Within DFT (r2SCAN), an O atom (bonded to 3 Ga; 3.10 Å from the defect) at an O vacancy holding one H (charge +1; as H on metal; the missing O was bonded to 1 In and 2 Ga; nearest metals Ga at 1.7 Å, Ga at 1.8 Å, In at 2.6 Å, Ga at 3.3 Å and In at 3.7 Å) in amorphous InGaO_x (In/Ga = 1/5) (remark: such values missed their lab check; a learned potential made the glass) is found to have a quadrupole coupling C_Q of ¹⁷O of 5.37 MHz and a field-gradient asymmetry η of 0.39. An O atom (bonded to 4 Zn; to 5 Zn without the defect; 3.18 Å from the defect) at an O vacancy holding one H (charge +1; as H on metal; the missing O was bonded to 1 Ga and 2 Zn; nearest metals Zn at 1.7 Å, Zn at 1.9 Å, Ga at 2.4 Å, Zn at 2.8 Å and Zn at 2.8 Å) in amorphous GaZnO_x (Ga/Zn = 1/5) was studied in LAK on r2SCAN geometries (remark: such values missed their lab check; a learned potential made the glass), where its quadrupole coupling C_Q of ¹⁷O equals 4.11 MHz. Within HSE06 on r2SCAN geometries, an O atom (bonded to 2 In, 1 Ga and 1 Zn; 2.83 Å from the defect) at interstitial H (charge +1; as a hydroxyl; nearest metals Ga at 2.5 Å, In at 2.5 Å, Ga at 2.8 Å, Zn at 2.9 Å and In at 2.9 Å) in amorphous oxide with a metal composition of In:Ga:Zn = 2:1:3 (remark: such values missed their lab check; a learned potential made the glass; the sign means little, as η is near 1) is found to have a quadrupole coupling C_Q of ¹⁷O of 2.94 MHz. Within LAK on r2SCAN geometries, an O atom (bonded to 1 Ga and 3 Zn; 2.91 Å from the defect) at interstitial H (charge -1; as H on metal; nearest metals Zn at 1.6 Å, Zn at 1.7 Å, Zn at 2.9 Å, Zn at 3.1 Å and Zn at 3.2 Å) in amorphous In-Ga-Zn oxide (In:Ga:Zn = 1:3:6) (remark: such values missed their lab check; a learned potential made the glass; usually not the lowest form at this charge; includes a lasting rearrangement of the glass) is found to have a quadrupole coupling C_Q of ¹⁷O of 1.79 MHz. Within LAK on r2SCAN geometries, an O atom (bonded to 1 In, 2 Ga and 1 Zn; to 2 Ga and 1 Zn without the defect; 3.52 Å from the defect) at an O vacancy holding two H (charge +2; as one H on metal and a hydroxyl; the missing O was bonded to 2 Ga and 1 Zn; nearest metals Ga at 1.8 Å, Ga at 1.9 Å, Zn at 2.6 Å, Ga at 2.9 Å and Ga at 3.7 Å) in amorphous oxide with a metal composition of In:Ga:Zn = 1:4:1 (remark: such values missed their lab check; a learned potential made the glass; the sign means little, as η is near 1) is found to have a quadrupole coupling C_Q of ¹⁷O of -3.84 MHz. Within LAK on r2SCAN geometries, an O atom (bonded to 1 In and 2 Ga; 3.62 Å from the defect) at interstitial H (charge +1; as a hydroxyl; nearest metals In at 2.4 Å, Ga at 2.4 Å, Ga at 2.5 Å, In at 2.6 Å and In at 3.8 Å) in amorphous InGaO_x (In/Ga = 1/1) (remark: such values missed their lab check; a learned potential made the glass) is found to have a quadrupole coupling C_Q of ¹⁷O of 3.17 MHz. Within LAK on r2SCAN geometries, an O atom (bonded to 2 Ga and 1 Zn; 2.97 Å from the defect) at an O vacancy with one H 3.4 Å away (charge -1; as H on metal; the missing O was bonded to 2 Ga and 2 Zn; the metals nearest to the vacant site are Zn at 1.3 Å, Zn at 1.6 Å, Ga at 2.3 Å, In at 2.8 Å and Ga at 3.2 Å) in non-crystalline InGaZnO4 formed by cooling at 3 kelvin per picosecond (remark: such values missed their lab check; a learned potential made the glass; it may ionize in a larger cell; metals trap two of the electrons, and in HSE06 such forms are almost never as stable as charge +1) is found to have a quadrupole coupling C_Q of ¹⁷O of 3.69 MHz. Within LAK on r2SCAN geometries, an O atom (bonded to 3 Ga; 2.73 Å from the defect) at interstitial H (charge -1; as a hydroxyl; nearest metals Ga at 2.5 Å, Ga at 2.6 Å, Ga at 3.1 Å, Ga at 3.1 Å and Ga at 3.2 Å) in Ga2O3 in the amorphous state (remark: such values missed their lab check; a learned potential made the glass; metals trap two of the electrons; includes a lasting rearrangement of the glass; the sign means little, as η is near 1) is found to have a quadrupole coupling C_Q of ¹⁷O of 4.51 MHz. Within DFT (r2SCAN), an O atom (bonded to 3 In and 1 Ga at 1.86 to 2.34 Å) in amorphous In-Ga oxide (In:Ga = 1:2) (defect-free, quenched sample 7) (remark: such values missed their lab check; a learned potential made the glass) is found to have a quadrupole coupling C_Q of ¹⁷O of -2.42 MHz and a field-gradient asymmetry η of 0.64. Within HSE06 on r2SCAN geometries, an O atom (bonded to 3 In and 1 Zn; 2.87 Å from the defect) at an O vacancy (charge +2; the missing O was bonded to 2 In and 2 Zn; nearest metals Zn at 2.1 Å, In at 2.4 Å, Zn at 2.5 Å, In at 2.7 Å and In at 3.2 Å) in amorphous InZnO_x (In/Zn = 2/1) (remark: such values missed their lab check; a learned potential made the glass) is found to have a quadrupole coupling C_Q of ¹⁷O of 3.35 MHz. Within HSE06 on r2SCAN geometries, an O atom (bonded to 2 In, 1 Ga and 1 Zn; to 2 In and 1 Ga without the defect; 3.72 Å from the defect) at interstitial H (charge +1; as a hydroxyl; nearest metals Ga at 2.4 Å, Ga at 2.5 Å, Ga at 2.6 Å, In at 2.8 Å and Zn at 2.8 Å) in amorphous oxide with a metal composition of In:Ga:Zn = 2:3:1 (remark: such values missed their lab check; a learned potential made the glass) is found to have a quadrupole coupling C_Q of ¹⁷O of 3.99 MHz. Within HSE06 on r2SCAN geometries, an O atom (bonded to 2 Ga and 1 Zn; 3.78 Å from the defect) at an O vacancy holding two H (charge 0; as two H on metals; the missing O was bonded to 2 Ga and 1 Zn; nearest metals Ga at 1.7 Å, Ga at 2.9 Å, Ga at 3.1 Å, Zn at 3.6 Å and Ga at 3.7 Å) in amorphous GaZnO_x (Ga/Zn = 1/1) (remark: such values missed their lab check; a learned potential made the glass; includes a lasting rearrangement of the glass) is found to have a quadrupole coupling C_Q of ¹⁷O of 5.44 MHz.